DFT results

Co5IrCu2Al6 (Pm); DFT-PBEsol; density of states N(E) averaged over approximately EF ± 0.4 eV 0.695 states/eV per atom; electron spin polarization in an energy window around EF -35.41 %; largest atomic spin magnetic moment 1.714 Bohr magnetons; enthalpy of mixing ΔH_mix from the R3m end members Co3CuAl3 and Ir3CuAl3 -6.210 meV per atom
Na3B20 (P2/m), point defect C_B (site 2 of 6), 1 in every 40 substituted; DFT (LDA); density of states N(E) averaged over approximately EF ± 0.4 eV 0.047 states/eV per atom
ordered CaZn2Ge0.5Si1.5 (C222), point defect In_Si (5-fold site), 1 in every 9 substituted; DFT (LDA); density of states N(E) averaged over approximately EF ± 0.4 eV 0.214 states/eV per atom
Sc6GeSe2S3 (C2/m), neutral Se vacancy, 36-atom cell; OFR2; density of states N(E) averaged over approximately EF ± 0.4 eV 0.475 states/eV per atom